First-principles data

At the DFT-PBEsol level, YCoNi4 in No. 65 shows a formation energy of -0.26 eV/atom.
According to PET-OMAD-S (machine-learned potential), SnGeSb2Te5 in No. 8 has a lowest optical phonon at the zone centre (negative if imaginary) of -65.94 cm⁻¹.
According to DFT-HSE06, rhombohedral Al4C3 in No. 166 (-1.5% biaxial strain in the (0001) plane) has a calculated widest gap near the Fermi level of 2.128 eV and a calculated gap between filled and empty levels of 2.128 eV. As measured, unstrained Al4C3 (R-3m) has a band gap of 3.0 eV (approximate value).
At the DFT (LDA) level, the (100) surface of Ir3Ni2 in C2/m (7.5 Å film) shows a density of states within about 0.2 eV of the Fermi level of 1.593 states/eV per atom.
According to PBE+D3(BJ), a boron atom occupying a beryllium lattice site (B_Be) in α-BeBr2 (10% B substitution) (remark: doubtful: the cells may differ in a second way, such as a distortion that only some of them made, so their differences needn't come from the stated change) has a mean distance from the doped site to its 4 nearest neighbours of 2.227 Å.
According to DFT (LDA), a (11-20)-oriented ZnSiN2 surface in No. 160 (slab thickness = 9.2 Å) (remark: doubtful: it includes the strain energy of another functional's geometry) has a surface energy of 1.61 J/m2.
At the DFT-PBEsol level, a bromine atom occupying an oxygen lattice site (Br_O) in Fe2OSe in No. 65 (site fraction 1/8) shows a lattice constant a of 5.658 Å, a lattice constant b of 5.597 Å, a lattice constant c of 3.460 Å, a mean distance from the doped site to its 4 nearest neighbours of 2.357 Å and a change in volume per atom of 3.937 %.
According to PBE0@PBE, a carbon atom occupying a nitrogen lattice site (C_N) in willemite-II Si3N4 (site fraction 1/16) has a calculated gap between filled and empty levels of 2.977 eV and a largest spin moment on one atom of 0.222 μB.